Computed values

- ordered Cd0.5Zn0.5Se in P-4m2: r²SCAN+rVV10 root-mean-square displacement of Cd along one axis at 0 K 0.046 Å, root-mean-square displacement of Zn along one axis at 0 K 0.050 Å, root-mean-square displacement of Se along one axis at 0 K 0.044 Å
- K3Eu(PO4)2 in P2_1/m: r2SCAN meta-GGA root-mean-square displacement of K along one axis at 0 K 0.059 Å, root-mean-square displacement of Eu along one axis at 0 K 0.034 Å, root-mean-square displacement of P along one axis at 0 K 0.042 Å, root-mean-square displacement of O along one axis at 0 K 0.064 Å
- NdEr3S6 in P2_1/m: r2SCAN meta-GGA root-mean-square displacement of Nd along one axis at 0 K 0.035 Å, root-mean-square displacement of Er along one axis at 0 K 0.034 Å, root-mean-square displacement of S along one axis at 0 K 0.050 Å
- MgIn2P2 in P6_3/mmc: r2SCAN meta-GGA root-mean-square displacement of Mg along one axis at 0 K 0.067 Å, root-mean-square displacement of In along one axis at 0 K 0.042 Å, root-mean-square displacement of P along one axis at 0 K 0.054 Å
- MnSc2CrO6 in P2_1/c: r²SCAN+U root-mean-square displacement of Mn along one axis at 0 K 0.038 Å, root-mean-square displacement of Sc along one axis at 0 K 0.041 Å, root-mean-square displacement of Cr along one axis at 0 K 0.035 Å, root-mean-square displacement of O along one axis at 0 K 0.053 Å
- LiNbO3-type ZnGeO3 in R3c: r2SCAN meta-GGA root-mean-square displacement of Zn along one axis at 0 K 0.041 Å, root-mean-square displacement of Ge along one axis at 0 K 0.032 Å, root-mean-square displacement of O along one axis at 0 K 0.051 Å
- SrB2S4 in P2_1/c: r2SCAN meta-GGA root-mean-square displacement of Sr along one axis at 0 K 0.048 Å, root-mean-square displacement of B along one axis at 0 K 0.058 Å, root-mean-square displacement of S along one axis at 0 K 0.051 Å
- CsPO2F2 in Pnma: r2SCAN meta-GGA root-mean-square displacement of Cs along one axis at 0 K 0.051 Å, root-mean-square displacement of P along one axis at 0 K 0.058 Å, root-mean-square displacement of O along one axis at 0 K 0.082 Å, root-mean-square displacement of F along one axis at 0 K 0.093 Å
- In3AlSb4 in P-43m: r²SCAN+rVV10 root-mean-square displacement of In along one axis at 0 K 0.043 Å, root-mean-square displacement of Al along one axis at 0 K 0.056 Å, root-mean-square displacement of Sb along one axis at 0 K 0.040 Å
- Nb5Ga4 in P6_3/mcm: r2SCAN meta-GGA root-mean-square displacement of Nb along one axis at 0 K 0.035 Å, root-mean-square displacement of Ga along one axis at 0 K 0.039 Å
- Ba2YF7 in P2_1/c: r2SCAN meta-GGA root-mean-square displacement of Ba along one axis at 0 K 0.037 Å, root-mean-square displacement of Y along one axis at 0 K 0.037 Å, root-mean-square displacement of F along one axis at 0 K 0.068 Å
- L12 TmAl3: r2SCAN meta-GGA root-mean-square displacement of Tm along one axis at 0 K 0.030 Å, root-mean-square displacement of Al along one axis at 0 K 0.054 Å
- K2NaInCl6 in P21/c: r²SCAN+rVV10 root-mean-square displacement of K along one axis at 0 K 0.071 Å, root-mean-square displacement of Na along one axis at 0 K 0.072 Å, root-mean-square displacement of In along one axis at 0 K 0.042 Å, root-mean-square displacement of Cl along one axis at 0 K 0.066 Å
- Rb3Ag3P2 in R-3m: r²SCAN+rVV10 root-mean-square displacement of Rb along one axis at 0 K 0.056 Å, root-mean-square displacement of Ag along one axis at 0 K 0.047 Å, root-mean-square displacement of P along one axis at 0 K 0.056 Å
- TiGeO4 in I-4m2: r2SCAN meta-GGA root-mean-square displacement of Ti along one axis at 0 K 0.036 Å, root-mean-square displacement of Ge along one axis at 0 K 0.033 Å, root-mean-square displacement of O along one axis at 0 K 0.053 Å
- Fe5SiB2 in I4/mcm: r2SCAN meta-GGA root-mean-square displacement of Fe along one axis at 0 K 0.038 Å, root-mean-square displacement of Si along one axis at 0 K 0.044 Å, root-mean-square displacement of B along one axis at 0 K 0.057 Å